Calculated properties

crystal	space group	method	result
Rb₄K₂In₂O₅	C2/m	r2SCAN + SOC	spin splitting of the valence band 0.00 meV; valence-band spin-splitting coefficient α 0.00 eV Å; spin splitting of the conduction band 0.00 meV; CB spin-splitting coefficient α 0.00 eV Å
LaCuInGa2	Imm2	r²SCAN	formation energy -0.56 eV per atom
Fe₄Rh₂Pd₃	P3̄m1	r²SCAN	number of electrons in occupied 3d states per Fe atom 6.4; centroid of the occupied Fe 3d PDOS (EF = 0) -3.75 eV; number of electrons in occupied 4d states per Rh atom 8.4; centroid of the occupied Rh 4d PDOS (EF = 0) -2.80 eV; number of electrons in occupied 4d states per Pd atom 9.3; centroid of the occupied Pd 4d PDOS (EF = 0) -3.51 eV
PdCuAs	I4mm	r²SCAN	volume-normalised absorption cross-section of a small spherical particle in water over 400–700 nm 17 μm²/μm³; volume-normalised absorption cross-section of a small spherical particle in water over 700–1350 nm 6.5 μm²/μm³